Computed values

CuHgAlSe3 [C2221], H interstitial / the study of a defect in HSE06 (with r2SCAN+rVV10's lattice and size correction) / defect's donor level by HSE06, below the conduction-band bottom: 0.23 eV / defect's acceptor level by HSE06, above the valence-band top: 1.06 eV / defect's deepest level by HSE06, from the nearer band edge: 0.23 eV
HoScB4 [P6/mmm], (10-13) surface / r2SCAN / work function: 3.14 eV
Li9MgIrPd7In6 [P2], (10-2) facet / r2SCAN+rVV10 / surface energy: 1.14 J/m²
TiFeOs2Al2 [Cmmm] / r2SCAN / bulk modulus: 204 GPa
Ag2ZnTiS4 [I-4] / HSE06 / formation energy: -0.81 eV per atom
LiScHf4Zr15O39 [P1] / G0W0 from r2SCAN (with r2SCAN's spin-orbit coupling added) / computed least direct gap by G0W0 with spin-orbit coupling: 2.66 eV
Sc7HfAg4Ga4 [P-43m] / r2SCAN / volume: 19.3 Å³ per atom
MnTiW4Se12 [P-6] / r2SCAN / density: 7.54 g/cm³ / energy above competing phases: 79 meV/atom / cohesive energy: 4.55 eV/atom / states at Fermi level: 0.19 per eV per atom